DFT results

GaN, Li$_{i}$–Fe$_{Ga}$, charge 0, spin 2, about Cs symmetry, nucleus: Li with 3 N at 1.89 to 1.98 Å, 1 Fe at 2.33 Å and 5 Ga at 2.34 to 2.45 Å, part of the defect, 2.33 Å from the atom with the most spin; DD-PBE0 on HSE06 geometries; contact hyperfine coupling to the lithium-7 nucleus: -0.54 MHz; dipolar HFCC A$_{dip}$ of ⁷Li (A∥ = A$_{iso}$ + 2A_dip): 2.02 MHz; ⁷Li quadrupolar coupling constant C$_Q$: -0.28 MHz; integrated spin magnetization in the atom's Voronoi volume: 0.000 electrons
AlN, Ti$_{Al}$–Li$_{Al}$, charge 0, spin 1/2, about Cs symmetry, nucleus: Li with 4 N at 1.94 to 2.34 Å, part of the defect, 2.34 Å from the atom with the most spin; HSE; contact hyperfine coupling to the lithium-7 nucleus: -7.33 MHz; dipolar HFCC A$_{dip}$ of ⁷Li (A∥ = A$_{iso}$ + 2A_dip): 2.80 MHz; ⁷Li quadrupolar coupling constant C$_Q$: -0.37 MHz; EFG asymmetry parameter η: 0.48; integrated spin magnetization in the atom's Voronoi volume: 0.024 electrons; net s-electron spin within the atom's projector augmented-wave sphere: -0.001 electrons
m-HfO$_2$, Li$_{i}$–Ba$_{Hf}$, charge 0, spin 1/2, about C1 symmetry, nucleus: Li with 4 O at 1.82 to 1.96 Å and 3 Hf at 2.63 to 2.72 Å, part of the defect, 2.88 Å from the atom with the most spin; HSE (remark: this charge is never the stable one); contact hyperfine coupling to the lithium-7 nucleus: -1.53 MHz; dipolar HFCC A$_{dip}$ of ⁷Li (A∥ = A$_{iso}$ + 2A_dip): 1.59 MHz; ⁷Li quadrupolar coupling constant C$_Q$: -0.26 MHz; EFG asymmetry parameter η: 0.48; integrated spin magnetization in the atom's Voronoi volume: -0.003 electrons
quartz (SiO$_2$) (P3$_2$21), Li$_{i}$–Mg$_{Si}$, charge 0, spin 1/2, about C1 symmetry, nucleus: Li with 4 O at 1.87 to 2.07 Å and 1 Mg at 2.60 Å, part of the defect, 4.0 Å from the atom with the most spin; DD-PBE0 on HSE06 geometries; contact hyperfine coupling to the lithium-7 nucleus: -0.10 MHz; dipolar HFCC A$_{dip}$ of ⁷Li (A∥ = A$_{iso}$ + 2A_dip): 0.43 MHz; ⁷Li quadrupolar coupling constant C$_Q$: -0.18 MHz; integrated spin magnetization in the atom's Voronoi volume: 0.000 electrons
monoclinic Ga$_2$O$_3$, Li$_{Ga}$–Al$_{Ga}$, charge 0, spin 1, on the Ga site with 4 O at a mean 1.84 Å and the Ga site with 6 O at a mean 2.00 Å, about C1 symmetry, nucleus: Li with 4 O at 1.84 to 1.98 Å, part of the defect, 1.96 Å from the atom with the most spin; DD-PBE0 on HSE06 geometries; contact hyperfine coupling to the lithium-7 nucleus: -3.11 MHz; dipolar HFCC A$_{dip}$ of ⁷Li (A∥ = A$_{iso}$ + 2A_dip): -1.18 MHz; ⁷Li quadrupolar coupling constant C$_Q$: 0.28 MHz; integrated spin magnetization in the atom's Voronoi volume: -0.008 electrons